At the BEEF-vdW level, ordered NbGa₀.₅Al₁.₅ (R-3m) shows a density of states N(E) averaged over approximately EF ± 0.2 eV of 0.595 states/eV per atom.
According to HSE06+D3(BJ), HfPbSe₃Te (P3m1) has a density of states N(E) averaged over approximately EF ± 0.2 eV of 0.109 states/eV per atom.
At the r²SCAN level, D022 trinickel aluminide shows a density of states N(E) averaged over approximately EF ± 0.2 eV of 1.291 states/eV per atom and an average Fermi velocity of 1.797 10⁵ m/s.
At the r²SCAN level, Ta3Pd2 (I4/mmm) (-1% biaxial strain in the (001) plane) shows a density of states N(E) averaged over approximately EF ± 0.2 eV of 0.640 states/eV per atom and a direction-averaged in-plane stress σip (positive for tension) of -2.751 GPa.
At the SCAN level, Si2Al (P4/mmm) (on the lattice of Ga2Al) shows a density of states N(E) averaged over approximately EF ± 0.2 eV of 0.491 states/eV per atom.
According to DFT-LDA, ordered Sn₀.₂Si₀.₈ (R-3m) (in the unit cell of GeSi₄) has a density of states N(E) averaged over approximately EF ± 0.2 eV of 0.077 states/eV per atom.
At the HSE level, Ba₂Au (P-3m1) shows a density of states N(E) averaged over approximately EF ± 0.2 eV of 0.693 states/eV per atom, an average Fermi velocity of 4.917 10⁵ m/s, an arithmetic mean of the Voigt and Reuss shear moduli of 5.57 GPa, an E_VRH of 14.37 GPa, an elastic stiffness constant C11 of 25.40 GPa and an elastic stiffness constant C12 of 8.37 GPa.
At the GGA-PBEsol level, K₃O₄F (I4/mmm) shows a density of states N(E) averaged over approximately EF ± 0.2 eV of 1.215 states/eV per atom, an arithmetic mean of the Voigt and Reuss shear moduli of 11.95 GPa, an E_VRH of 31.31 GPa, an elastic stiffness constant C11 of 46.71 GPa, an elastic stiffness constant C12 of 29.22 GPa and an elastic stiffness constant C13 of 10.75 GPa.